First-principles data

At the HSE03 level, ordered In0.5Ga0.5Se (P3m1, no. 156) shows a calculated width of the largest electronic gap close to EF of 1.104 eV and a calculated gap between the highest occupied and lowest unoccupied levels of 1.104 eV.